Calculated properties

## AlB2-type BaGa$_2$(11$\bar{2}$0) surface (P6/mmm), thickness t = 8.7 Å
hybrid DFT (HSE06) results
remark: doubtful: it includes the strain energy of another functional's geometry
specific surface energy: 0.83 J m⁻²

## Co$_2$Pd(10$\bar{1}$0) surface (P$\bar{6}$2m), thickness t = 11.7 Å
hybrid DFT (HSE06) results
remark: doubtful: it includes the strain energy of another functional's geometry
specific surface energy: 1.21 J m⁻²

## MgZn$_7$S$_4$Se$_4$ (P1), neutral native Se interstitial, 32-atom cell, μ$_i$ = μ$_i$(pure element)
DFT (r2SCAN) results
ΔE$_f$: 2.09 eV

## CrMnSe$_4$, neutral Se vacancy defect (next to 2 Cr and 1 Mn) in a sheet, supercell size: 36 atoms
hybrid DFT (HSE06) results
net μ$_{spin}$ per cell: 32.95 μ_B
maximum atom-resolved spin moment: 3.798 μ_B

## YAlSi, film, in (110) orientation,, approximately 7 Å thick, indexed in the unit cell of the ordered structure
SOGGA results
theoretical E$_{gap}$: 0.00 eV

## trigonal BaSi2 (P-3m1), neutral Ba-on-Si antisite, 54-atom cell
DFT-PBEsol results
density of states N(E) averaged over approximately E$_F$ ± 0.4 eV: 0.393 states/eV per atom

## K2CaSn2S4 (C2/m), (010) surface, 8.1 Å film
N12-SX results
ionization potential: 4.68 eV

## In$_5$SbP$_2$S$_3$ (Pmm2)
PET-OMat-S (machine-learned potential) results
ΔH$_f$: -0.31 eV per atom

## ZrPtGa$_2$(001) surface (Pnma), thickness t = 9.8 Å
vdW-DF3-opt2 results
remark: doubtful: it includes the strain energy of another functional's geometry
specific surface energy: 1.99 J m⁻²

## Ru4NiSi5 (C2/m), (100) surface, 11.7 Å film
DFT (LDA) results
theoretical E$_{gap}$: 0.00 eV

## Ir$_3$Cu$_2$(10$\bar{1}$1) surface (R$\bar{3}$m), thickness t = 9.2 Å
optB88-vdW results
density of states N(E) averaged over approximately E$_F$ ± 0.2 eV: 1.150 states/eV per atom

## YI$_3$, Hf dopant on an Y site in a sheet, on 1 of 8 sublattice sites
DFT (LDA) results
remark: doubtful: it includes the strain energy of another functional's geometry
ΔE$_{sub}$: 2.97 eV

## FrYO$_2$(11$\bar{2}$0) surface (P6$_3$/mmc), thickness t = 7.1 Å
r2SCAN+D3(BJ) results
theoretical E$_{gap}$: 2.31 eV

## Rb2CaBr4 (C2/m), (110) surface, 8.2 Å film
DFT (LDA) results
EA: 2.69 eV

## Cs$_2$AgPbBr$_3$Cl$_3$ (Fmm2)
rev-vdW-DF2 results
density of states N(E) averaged over approximately E$_F$ ± 0.4 eV: 0.168 states/eV per atom

## V$_2$Pt$_9$Ag (P4/mmm), neutral Ag-on-Pt antisite (site 3 of 4), supercell size: 24 atoms
DFT (r2SCAN) results
density of states N(E) averaged over approximately E$_F$ ± 0.4 eV: 0.846 states/eV per atom
spin polarization near E$_F$: 29.71 %
net μ$_{spin}$ per cell: 4.171 μ_B
maximum atom-resolved spin moment: 1.538 μ_B

## Y$_2$Ga$_3$ScN$_6$ (C2)
GLLB-SC results
theoretical E$_{gap}$: 2.98 eV

## YSc$_2$Ni$_3$ (P4/mmm)
PET-OMat-S (machine-learned potential) results
arithmetic mean of the Voigt and Reuss shear moduli: 36.31 GPa
Hill Young's modulus E$_H$: 96.79 GPa
elastic constant C$_{11}$: 141.7 GPa
elastic constant C$_{12}$: 72.43 GPa
elastic constant C$_{13}$: 72.29 GPa
elastic constant C$_{33}$: 151.1 GPa

## Y$_5$SbBi$_4$ (Immm)
DFT-PBEsol results
bulk elastic modulus: 61 GPa

## Fe$_6$AlGa$_2$B$_6$ (C2/m)
MACE-MPA-0 (machine-learned potential) results
V/N: 8.9 Å3/atom

## Ba$_2$FeBiO$_6$ (I4/mmm), neutral O vacancy defect, supercell size: 30 atoms
DFT (r2SCAN) results
remark: not the ground state
maximum displacement of a host atom from its unrelaxed position: 0.232 angstrom

## Pd$_{14}$ZnAs (Amm2), Cu dopant on a Pd site (site 1 of 7), on 1 of 28 sublattice sites
PET-OMAD-S (machine-learned potential) results
ΔE$_{sub}$: -0.16 eV

## Mg3Y3PdAuCu (P3), neutral Au interstitial, 27-atom cell, from the pure elements
rev-vdW-DF2 results
remark: doubtful: it includes the strain energy of another functional's geometry
ΔE$_f$: 0.04 eV

## SrRuRhSi$_2$(100) surface (I$\bar{4}$m2), thickness t = 4.2 Å
DFT (LDA) results
remark: doubtful: it includes the strain energy of another functional's geometry
specific surface energy: 2.02 J m⁻²

## MgNbPd$_6$ (P4/mmm), Mo dopant on a Nb site, on 1 of 4 sublattice sites
DFT (r2SCAN) results
remark: doubtful
density of states N(E) averaged over approximately E$_F$ ± 0.4 eV: 0.461 states/eV per atom

## Sn7Ge7Si2 (P3m1), neutral Ge vacancy (site 3 of 7), 48-atom cell
DFT (LDA) results
remark: doubtful
net μ$_{spin}$ per cell: 0.473 μ_B
maximum atom-resolved spin moment: 0.121 μ_B

## WTiO$_4$(100) surface (P2$_1$2$_1$2), thickness t = 7.0 Å
DFT (LDA) results
workfunction: 5.53 eV

## Bi$_2$SSeI$_2$ (Pm), freestanding sheet, 1L nanosheet
r2SCAN+rVV10 results
remark: doubtful
ionization potential: 6.34 eV

## BeO (P6$_3$/m), neutral Be vacancy defect, supercell size: 36 atoms
DFT-PBEsol results
net μ$_{spin}$ per cell: 2 μ_B
maximum atom-resolved spin moment: 0.376 μ_B

## Ag$_3$Cu (P4/nmm), neutral native Cu interstitial, 32-atom supercell, Cu-rich conditions
PET-OMat-S (machine-learned potential) results
ΔE$_f$: 2.13 eV

## ilmenite-type ZnSiO$_3$ (R$\bar{3}$), Ta dopant on a Zn site, on 1 of 8 sublattice sites
DFT (r2SCAN) results
theoretical maximum gap around the Fermi energy: 3.445 eV
theoretical highest occupied to lowest unoccupied eigenvalue gap: 0.413 eV

## Ti$_3$Rh(001) surface (Cmcm), thickness t = 13.1 Å
hybrid DFT (HSE06) results
theoretical E$_{gap}$: 0.00 eV